Computed values

Ni₃Ge₂ (P6₃/mcm, no. 193) by r2SCAN -> K_0 173 GPa
Ca₂NbO₄ (Pbca, no. 61) by r2SCAN -> formation energy from the elements -3.06 eV atom⁻¹